Computed values

We ran RPBE ΔSCF on r2SCAN+rVV10 geometries on a Cl atom (bonded to Hf, and to Pt of the surface; one of 3 alike) of intact adsorbed HfCl4 on clean Pt(111) (surface coverage 0.94 nm⁻²) (remark: its lab check passed, but had no case like this) and found that its core-level Cl 2p3/2 binding energy (from the Fermi level, calibrated to one measured line) is 198.08 eV.